{"compound": "F₄KMnRb", "space_group": "I4mm", "method": "PBE", "mean electron effective mass [m_e]": 0.51}
{"compound": "zinc blende CdSe", "method": "PBEsol", "theoretical smallest direct gap [eV]": 0.475, "experimental value": "band gap = 1.67 eV (zincblende)"}
{"compound": "TaMo2", "space_group": "Fmmm", "system": "+1.5% biaxial strain in the (001) plane", "method": "PBE", "lattice constant a [Å]": 3.253, "lattice constant b [Å]": 4.665, "lattice constant c [Å]": 13.28, "density [g/cm³]": 12.29, "mean distance to the nearest neighbour [Å]": 2.716, "shortest distance from Mo to its first shell of neighbours [Å]": 2.687}
{"compound": "N₈Si₃Zr₃", "space_group": "R3", "system": "constrained to the Ge₃Si₃N₈ lattice", "method": "PBE+rVV10L", "theoretical smallest direct gap [eV]": 1.754}
{"compound": "Ge3Si", "space_group": "P-6m2", "system": "+1% uniaxial strain along [0001]", "method": "HSE06", "theoretical band gap [eV]": 0.7}
{"compound": "Mn₄NbTi", "space_group": "P3̄m1", "method": "PBE", "net magnetic moment [μB/atom]": 0.0}
{"compound": "Nb₂Se₅", "space_group": "I4/mmm", "method": "PBE", "density of states within about 0.2 eV of the Fermi level [states/eV per atom]": 0.543}
{"compound": "ordered W₀.₂₅Mo₀.₇₅Te₂", "space_group": "Imm2", "system": "-1% equibiaxial strain in (010)", "method": "rev-vdW-DF2", "volume [Å³/atom]": 25}
{"compound": "ordered Si₀.₅Ge₀.₂₅Sn₀.₂₅", "space_group": "P4̄m2", "system": "-1% equibiaxial strain in (001)", "method": "PBEsol", "volume [Å³/atom]": 24}
{"compound": "AlIn₃PSb₃", "space_group": "Pmm2", "method": "PBE", "density [g/cm³]": 4.950, "mean distance to the nearest neighbour [Å]": 2.716, "lattice constant a [Å]": 4.494, "lattice constant b [Å]": 4.495, "lattice constant c [Å]": 12.75, "mean distance from the P site to its 4 nearest neighbours [Å]": 2.649}
{"compound": "AlAsFeN", "space_group": "P3m1", "method": "r²SCAN", "remark": "not the ground state", "density of states within about 0.2 eV of the Fermi level [states/eV per atom]": 0.482, "mean Fermi velocity [10⁵ m/s]": 4.109, "spin polarisation near the Fermi level [%]": -54.71, "largest spin moment on one atom [μB]": 3.641}
{"compound": "GeO2", "space_group": "Pa-3", "system": "at 6 GPa", "method": "PBEsol", "lattice constant a [Å]": 4.676, "density [g/cm³]": 6.797, "mean distance to the nearest neighbour [Å]": 1.911, "shortest distance from Ge to its first shell of neighbours [Å]": 1.911, "longest distance from Ge to its first shell of neighbours [Å]": 1.911, "change in volume [%]": -2.193, "experimental value": "GeO2 (rutile, P42/mnm) at ambient pressure: density = 6.26 g/cm³ (X-ray)"}
{"compound": "Ca3Hf3Cd2C2", "space_group": "P-4m2", "method": "PET-MAD-S 1.6 (machine-learned potential)", "remark": "without LO-TO splitting", "highest zone-center phonon frequency [cm-1]": 604}
{"compound": "Li2TaNbO6", "space_group": "C2/c", "method": "PBEsol", "theoretical band gap [eV]": 3.8}
{"compound": "Ni3Pd", "space_group": "C2/m", "method": "PBEsol", "volume [Å³/atom]": 12}
{"compound": "S₃W", "space_group": "Pm3̄m", "method": "PBE", "density of states within about 0.2 eV of the Fermi level [states/eV per atom]": 0.652, "mean Fermi velocity [10⁵ m/s]": 5.117}